Calculated properties

1. AlOsO4 (P-1): DFT-r2SCAN volume 9.6 Å³ per atom
2. BaMg2Te3 (Cc, No. 9): DFT-r2SCAN density 4.34 g/cm³, signed distance to the hull of all other phases (positive above) 36 meV/atom, E_coh 3.42 eV atom⁻¹